BaCa2S3 (P-3m1), with the lattice vectors of BaSr2S3 by DFT (PBEsol) → mean distance to the nearest neighbour 3.012 Å, mean distance from the Ca site to its 6 nearest neighbours 2.978 Å
1T-NbTe2 (P-3m1), shear strain of +3.38% between the [1-100] and [0001] directions by PBE+D3(BJ) → mean distance to the nearest neighbour 2.784 Å, shortest distance from Te to its first shell of neighbours 2.784 Å, longest distance from Te to its first shell of neighbours 2.797 Å
Mn2PSbS6, 2D slab, with the lattice vectors of Mn2PAsS6 by DFT (PBE) → mean distance to the nearest neighbour 2.221 Å, height between the outermost atoms 3.416 Å, mean distance from the Sb site to its 4 nearest neighbours 2.608 Å
LuYTi2O6 (P4/mmm), with the lattice vectors of LuYAl2O6 by DFT (PBE) → mean distance to the nearest neighbour 1.996 Å, mean distance from the Ti site to its 6 nearest neighbours 1.845 Å
Ru3PtPdNi (Pmm2), with the lattice vectors of Fe3PtPdNi by DFT (PBE) → mean distance to the nearest neighbour 2.551 Å, mean distance from the Ru site to its 12 nearest neighbours 2.648 Å
GeSi2N4 (P21/m), on the lattice of SnSi2N4 by r2SCAN meta-GGA → mean distance to the nearest neighbour 1.805 Å, mean distance from the Ge site to its 4 nearest neighbours 1.899 Å
W2MoSi6 (C222), (001) plane strained biaxially by +1%, remaining dimensions unchanged by DFT (PBE) → mean distance to the nearest neighbour 2.581 Å, shortest distance from Si to its first shell of neighbours 2.574 Å, longest distance from Si to its first shell of neighbours 2.725 Å
D022 VAl3, (001) plane strained biaxially by +3.6%, remaining dimensions unchanged by r2SCAN meta-GGA → mean distance to the nearest neighbour 2.741 Å, shortest distance from Al to its first shell of neighbours 2.741 Å, longest distance from Al to its first shell of neighbours 2.828 Å
Tl2SbBi (P-4m2), with the lattice vectors of In2SbBi by DFT-LDA → mean distance to the nearest neighbour 2.820 Å, mean distance from the Tl site to its 4 nearest neighbours 2.834 Å
In4NP3 (R3m), uniaxially strained by -3% along [1-100], zero transverse strain by DFT (PBE) → mean distance to the nearest neighbour 2.401 Å, shortest distance from P to its first shell of neighbours 2.498 Å, longest distance from P to its first shell of neighbours 2.563 Å
HfVSe2Te2, 2D slab, εxx = +2%, other strain components zero, x ∥ shortest lattice vector by DFT (PBE) → mean distance to the nearest neighbour 2.643 Å, height between the outermost atoms 3.384 Å, shortest distance from Hf to its first shell of neighbours 2.615 Å, longest distance from Hf to its first shell of neighbours 2.918 Å
InAl2As2Sb (P3m1), with the lattice vectors of GaAl2As2Sb by DFT (PBEsol) → mean distance to the nearest neighbour 2.461 Å, mean distance from the In site to its 4 nearest neighbours 2.602 Å
PbAlS2F (P4/mmm), shear strain of +6.75% between the [001] and [100] directions by DFT (PBEsol) → mean distance to the nearest neighbour 2.297 Å, shortest distance from Al to its first shell of neighbours 1.877 Å, longest distance from Al to its first shell of neighbours 1.877 Å
In4Sb3As (P-43m), on the lattice of Ga4Sb3As by DFT (PBEsol) → mean distance to the nearest neighbour 2.551 Å, mean distance from the In site to its 4 nearest neighbours 2.601 Å
GeSi5N8 (Pm), +2.4% biaxial strain in the (010) plane, other dimensions held by DFT-LDA → mean distance to the nearest neighbour 1.760 Å, shortest distance from Ge to its first shell of neighbours 1.813 Å, longest distance from Ge to its first shell of neighbours 1.858 Å
MnS (P63/mmc), with the lattice vectors of MnSe by DFT (PBEsol) → mean distance to the nearest neighbour 2.585 Å, mean distance from the S site to its 6 nearest neighbours 2.585 Å
Cu2SnS3 (Cc), +1.6% biaxial strain in the (100) plane, other dimensions held by DFT (PBEsol) → mean distance to the nearest neighbour 2.320 Å, shortest distance from Sn to its first shell of neighbours 2.432 Å, longest distance from Sn to its first shell of neighbours 2.543 Å
TiBiAl2O6 (R3), shear strain of +4.5% between the [11-20] and [1-100] directions by DFT (PBEsol) → mean distance to the nearest neighbour 1.932 Å, shortest distance from Bi to its first shell of neighbours 2.275 Å, longest distance from Bi to its first shell of neighbours 2.537 Å
Bi2Sb2Se3Te3 (R3m), uniaxially strained by +2% along [11-20], zero transverse strain by PBE+D3(BJ) → mean distance to the nearest neighbour 2.983 Å, shortest distance from Sb to its first shell of neighbours 2.982 Å, longest distance from Sb to its first shell of neighbours 3.038 Å
CdSn4S5 (I4/mmm), +1.5% biaxial strain in the (001) plane, other dimensions held by DFT (PBEsol) → mean distance to the nearest neighbour 2.673 Å, shortest distance from Cd to its first shell of neighbours 2.598 Å, longest distance from Cd to its first shell of neighbours 2.897 Å
hexagonal ZnSe, (0001) plane strained biaxially by +2%, remaining dimensions unchanged by DFT (PBE) → mean distance to the nearest neighbour 2.509 Å, shortest distance from Zn to its first shell of neighbours 2.509 Å, longest distance from Zn to its first shell of neighbours 2.521 Å
HfPbSi4N8 (Pm), on the lattice of HfGeSi4N8 by DFT (PBEsol) → mean distance to the nearest neighbour 1.770 Å, mean distance from the Pb site to its 4 nearest neighbours 2.109 Å
VTiCN (P4/mmm), +2% uniaxial strain along [001], other dimensions held by DFT (PBEsol) → mean distance to the nearest neighbour 2.096 Å, shortest distance from C to its first shell of neighbours 2.096 Å, longest distance from C to its first shell of neighbours 2.112 Å
In4Te2SeS (P3m1) by PBE+D3(BJ) → mean distance to the nearest neighbour 2.722 Å, lattice constant a 4.150 Å, lattice constant c 17.05 Å, mean distance from the In site to its 4 nearest neighbours 2.748 Å
4H-Si (P63/mmc), (11-20) plane strained biaxially by +3%, remaining dimensions unchanged by DFT (PBEsol) → mean distance to the nearest neighbour 2.388 Å, shortest distance from Si to its first shell of neighbours 2.388 Å, longest distance from Si to its first shell of neighbours 2.434 Å
Hf2SnS3Se3, 2D slab, in-plane εxx = εyy = +3% by r2SCAN meta-GGA → mean distance to the nearest neighbour 2.617 Å, height between the outermost atoms 3.181 Å, shortest distance from Hf to its first shell of neighbours 2.552 Å, longest distance from Hf to its first shell of neighbours 2.708 Å
HfTi7Si8 (Fmmm), (100) plane strained biaxially by +3%, remaining dimensions unchanged by r2SCAN meta-GGA → mean distance to the nearest neighbour 2.660 Å, shortest distance from Ti to its first shell of neighbours 2.625 Å, longest distance from Ti to its first shell of neighbours 2.990 Å
ZrHf3O8 (C222), with the lattice vectors of ZrTi3O8 by DFT (PBEsol) → mean distance to the nearest neighbour 1.956 Å, mean distance from the Hf site to its 6 nearest neighbours 1.986 Å
LiInCo2O4 (C2/m), with the lattice vectors of LiAgCo2O4 by DFT (PBEsol) → mean distance to the nearest neighbour 2.033 Å, mean distance from the In site to its 6 nearest neighbours 2.154 Å
Al3Sn (Pm-3n), with the lattice vectors of Zr3Sn by DFT (PBEsol) → mean distance to the nearest neighbour 2.867 Å, mean distance from the Al site to its 14 nearest neighbours 3.236 Å
chalcopyrite CuGaSe2, uniaxially strained by +1% along [001], zero transverse strain by DFT (PBEsol) → mean distance to the nearest neighbour 2.402 Å, shortest distance from Ga to its first shell of neighbours 2.442 Å, longest distance from Ga to its first shell of neighbours 2.442 Å
SnSi3 (P3), with the lattice vectors of GeSi3 by DFT (PBE) → mean distance to the nearest neighbour 2.344 Å, mean distance from the Sn site to its 4 nearest neighbours 2.547 Å